Compound & Symmetry & Case & Method & Remark & Result & lab value \\
\hline
HfGa2-type Al$_2$Ti & - & Ag$_{\mathrm{Al}}$ defect (next to 8 Al and 4 Ti), 1 in every 16 substituted & HSE06 hybrid DFT & - & substitutional energy 0.63 eV & - \\
MnCu2Ga & P4/mmm & In substituting for Ga, 1 in 8 & r2SCAN meta-GGA & - & mean density of states in a window of roughly ±0.4 eV centred on E$_F$ 0.377 states/eV per atom; spin polarisation in the vicinity of the Fermi level -0.20 %; total magnetic moment per cell 0.139 μ_B; maximum local spin moment 3.701 μ_B & - \\
GaMn$_2$W(110) slab & Fm-3m & film thickness 6.2 Å & HSE06 hybrid DFT & doubtful: it includes the strain energy of another functional's geometry & surface energy σ 0.39 J/m^2 & - \\
As$_2$GeLa$_4$ & I-42d & Sb$_{\mathrm{As}}$ defect, 1 in every 8 substituted & DFT (PBEsol) & - & mean density of states in a window of roughly ±0.4 eV centred on E$_F$ 0.786 states/eV per atom & - \\
Cl$_2$Cs$_2$F$_4$Hf & C2/m & Te$_{\mathrm{Cl}}$ defect, 1 in every 8 substituted & r2SCAN meta-GGA & - & total magnetic moment per cell 1 μ_B; maximum local spin moment 0.605 μ_B & - \\
Nb$_2$Ni$_7$(001) slab & C2/m & film thickness 5.9 Å & DFT (PBEsol) & - & surface energy σ 2.74 J/m^2 & - \\
CrIrO$_8$Sc$_2$ & Cmmm & - & PBEsol+U & - & mean density of states in a window of roughly ±0.4 eV centred on E$_F$ 0.472 states/eV per atom; spin polarisation in the vicinity of the Fermi level 17.88 %; maximum local spin moment 2.066 μ_B & - \\
MgTaRh2 & P4/mmm & (110) surface, 4.3 Å film & PBEsol+DMFT & - & highest long-lived on-site d-electron moment in the paramagnetic (PM) phase 0.069 μ_B; highest instantaneous on-site magnetic moment of the d electrons 1.169 μ_B; QP mass enhancement 1.052 & - \\
GaPdY$_2$ & P4/mmm & Si$_{\mathrm{Ga}}$ defect, 1 in every 8 substituted & DFT (PBEsol) & - & mean density of states in a window of roughly ±0.4 eV centred on E$_F$ 0.588 states/eV per atom & - \\
BiIn$_3$Sb$_2$Te$_9$ & P1 & neutral Bi$_{\mathrm{In}}$ defect (site 1 of 3), 30-atom host supercell, chemical potentials taken from the elemental phases & r2SCAN+rVV10 & doubtful: it includes the strain energy of another functional's geometry & formation enthalpy 0.35 eV & - \\
ordered Hf$_{0.5}$Ti$_{1.5}$Mn(101) slab & P4/mmm & film thickness 8.6 Å & rMS-RPBEl & doubtful & magnetic moment per atom 0.22 Bohr magnetons per atom & - \\
HfNb2Ge & - & (001) film, about 8 Å thick (on the ordered crystal's own axes) & HSE12s & - & mean density of states in a window of roughly ±0.2 eV centred on E$_F$ 0.754 states/eV per atom & - \\
TiWRu3Co3 & P-4m2 & Hf substituting for Ti, 1 in 4 & DFT (PBEsol) & - & substitutional energy 0.22 eV & - \\
CsRbH2Br2Cl2 & C2 & - & AM05 & doubtful: it includes the strain energy of another functional's geometry & mixing enthalpy with respect to I422 CsRbH$_2$Cl$_4$ and I422 CsRbH$_2$Br$_4$ 1.838 meV/atom & - \\
Br$_4$I$_2$K$_2$Te(001) slab & C2/m & film thickness 12.9 Å & r2SCAN meta-GGA & - & surface energy σ 0.07 J/m^2 & - \\
B3 BeS & - & Sn$_{\mathrm{Be}}$ defect, 1 in every 27 substituted & HISS & - & calculated widest band gap in the vicinity of the Fermi level 2.392 eV; calculated gap between the highest occupied and lowest unoccupied levels 1.295 eV & undoped BeS (F-43m): band gap 5.5 eV \\